DFT results

Compound, Symmetry, Theory, Result
Ti2MnPdPt2Al2, P-4m2, r²SCAN, elastic shear modulus 45.4 GPa; elastic modulus 124 GPa; Poisson's ratio (μ) 0.37; density 9.85 g/cm^3; bulk modulus −V(∂P/∂V) 158 GPa; elastic anisotropy (universal index) 3.8
Zr5Si2Sb, I4/mcm, r²SCAN, absorption cross section per unit volume of a small sphere in water from 400 to 700 nm 15 μm²/μm³; absorption cross section per unit volume of a small sphere in water from 700 to 1350 nm 6.6 μm²/μm³
PuPoO4, I41/amd, r2SCAN+U, onset of opposite-spin states below the top of the valence band 0.45 eV; energy separation between the spin-up and spin-down conduction band minima 0.98 eV
ZrMg2O4, C2/m, r²SCAN, electron band mass 0.97 m0
Au2Cu5Pt, I4/mmm, r²SCAN, partial DOS of Pt 5d states at EF per eV and Pt atom 0.29; partial DOS of Cu 3d states at EF per eV and Cu atom 0.11; partial DOS of Au 5d states at EF per eV and Au atom 0.063
Gd2NCl3, Pbcn, r²SCAN, net magnetization 0.00 μB/atom
RhFe3Zr4, Pmmm, r²SCAN, site-projected magnetic moment of Rh 0.18 Bohr magnetons
OsCuF6, P-31c, r²SCAN, site-projected magnetic moment of Cu 0.43 Bohr magnetons; site-projected magnetic moment of Os 1.23 Bohr magnetons; site-projected magnetic moment of F 0.10 Bohr magnetons